r2SCAN+rVV10 run on Ta2Mo2Se5Te3 [P3m1], bismuth substitutional on tellurium (site 1 of 3), 1 in every 9 substituted finished: lattice constant a = 3.437 Å, lattice constant c = 27.22 Å, mean distance from the doped site to its 3 nearest neighbours = 3.025 Å, change in volume per atom = -0.489 %